compound  space group  case  functional  strain energy Es [meV per atom]  mean in-plane stress σ∥ (positive = tensile) [GPa]
BaSnF6  Fm-3m  +1.6% biaxial strain in the (111) plane  DFT (PBEsol)  0.241  0.380